Simulation summary

PBEsol0 run on Ga3P2As [Pmn21, No. 31] finished: calculated widest gap near the Fermi level = 2.622 eV, calculated gap between filled and empty levels = 2.622 eV
r2SCANh run on Al3PO7 [R3m], neutral O vacancy (4-fold site), 33-atom cell finished: calculated widest gap near the Fermi level = 5.684 eV, calculated gap between filled and empty levels = 5.684 eV
PBEsol run on MgInCl3 [Pm-3m], neutral Mg-on-In antisite, 40-atom cell (remark: doubtful: the cell's symmetry or starting geometry may have kept it from a lower structure) finished: calculated widest gap near the Fermi level = 1.835 eV, calculated gap between filled and empty levels = 0.761 eV
M05 run on InAlN2 [R3m], neutral In-on-Al antisite (site 2 of 2), 32-atom cell finished: calculated widest gap near the Fermi level = 2.541 eV, calculated gap between filled and empty levels = 2.541 eV [observed: Al0.5In0.5N (alloy, wurtzite, P63mc): optical gap = 2.56 eV (film, sputtered on sapphire, degenerate n-type 10^20-10^21 cm-3, Burstein-Moss shifted)]